DFT results

| crystal | symmetry | system | theory | result |
|---|---|---|---|---|
| Ga3Al4As4Sb3 | Cm | Zn substituting for Al (site 3 of 4), 1 in 12 | GGA-PBEsol | lattice constant a 7.157 Å; lattice constant b 4.133 Å; lattice constant c 23.97 Å; mean distance from the doped site to its 4 nearest neighbours 2.515 Å; change in volume per atom -0.397 % |
| VCo4Ni3Si4 | Pm | - | GGA-PBEsol | lattice constant a 4.921 Å; lattice constant b 3.651 Å; lattice constant c 7.173 Å |